Computed values

Q: What does r2SCANh give for Sr2MgH6 [P-3m1]?
A: The calculated band gap is 3.90 eV.

Task: estimate the HSE06 result for FeF₄ [P2₁/c, #14].
Answer: calculated band gap 3.48 eV

Q: What does HSE06 give for Sr₂Lu₂O₅ [Cmcm, #63]?
A: The magnetic moment is 0.00 μB/atom.

Q: What does r²SCAN give for RhCuZn₂ [Fm3̄m, #225]?
A: The magnetic moment is 0.00 μB/atom.